First-principles data

1. C4 Nb4 Sc1 [I4/m, #87]: r2SCAN calculated energy gap 0.00 eV
2. C₁₀H₁₂N₄O [P2/c, #13]: r2SCAN+rVV10 calculated energy gap 1.82 eV
3. As1 Au1 Bi2 [R3m, #160]: r2SCAN+rVV10 calculated energy gap 0.00 eV
4. As1 Ce1 N1 Zn1 [R3̄m, #166]: HSE06 calculated energy gap 0.84 eV
5. C₈H₆Cl₄CuN₄ [P2₁/c, #14]: HSE06 calculated energy gap 3.30 eV
6. Ag4 Ga3 La2 Sn1 [P4̄m2, #115]: r2SCAN calculated energy gap 0.00 eV
7. Cl6 In1 Pb1 Rb1 [P3̄1c, #163]: r2SCAN+rVV10 calculated energy gap 4.01 eV
8. Tl2FeCrF6 [I4/mmm]: HSE06 calculated energy gap 2.72 eV
9. Cl2 I2 K6 O1 [C2/m, #12]: HSE06 calculated energy gap 3.00 eV
10. MnP4O11 [P-1]: HSE06 calculated energy gap 5.24 eV
11. La2 Pu1 Rb3 Se6 [C2/m, #12]: HSE06 calculated energy gap 2.47 eV
12. Au1 O6 V2 [P1̄, #2]: HSE06 calculated energy gap 1.59 eV
13. Fr1 Ga9 K2 [I4̄m2, #119]: HSE06 calculated energy gap 0.37 eV
14. As4 Ga2 Sr3 [C2/m, #12]: HSE06 calculated energy gap 0.15 eV
15. Cs1 F6 Sb1 [R3̄m, #166]: HSE06 calculated energy gap 7.74 eV
16. C₁₇H₈Br₂O₃ [C2/c, #15]: HSE06 calculated energy gap 2.92 eV
17. Gd1 Na9 S12 Si4 [C2, #5]: HSE06 calculated energy gap 3.43 eV
18. Hg3 Mg1 S4 [P4̄3m, #215]: GW (G0W0@r2SCAN) calculated energy gap 1.48 eV
19. AlSe [R3m]: HSE06 calculated energy gap 1.86 eV
20. At2 Eu1 [P3̄m1, #164]: HSE06 calculated energy gap 2.99 eV
21. CeHgBr6 [P-31m]: HSE06 calculated energy gap 2.33 eV
22. Bi1 Cd1 Fe1 O4 [Cmcm, #63]: r2SCAN+U calculated energy gap 2.13 eV
23. Os1 Si2 [Cmce, #64]: r2SCAN calculated energy gap 1.10 eV; vs observed: band gap = 1.4 eV (β-FeSi2 type, orthorhombic, 300 K, indirect)
24. Zr6PtIn [Pm-3]: r2SCAN calculated energy gap 0.00 eV
25. US2I2 [C2/m]: HSE06 calculated energy gap 2.64 eV
26. F5 O1 Pb1 V1 [Pbcm, #57]: HSE06 calculated energy gap 3.65 eV
27. Cs1 I4 Rb3 [Pm3̄m, #221]: HSE06 calculated energy gap 4.86 eV
28. Cl6 In1 K1 Pa1 [P3̄1c, #163]: HSE06 calculated energy gap 3.37 eV
29. Ca2 N4 Os1 [P2₁, #4]: HSE06 calculated energy gap 2.59 eV
30. Ni1 Sb1 Zr1 [P6̄m2, #187]: r2SCAN calculated energy gap 0.00 eV
31. Ge1 S5 Y6 [C2/m, #12]: r2SCAN calculated energy gap 0.00 eV
32. B1 Ba1 Be2 F3 O3 [P6₃, #173]: r2SCAN calculated energy gap 7.03 eV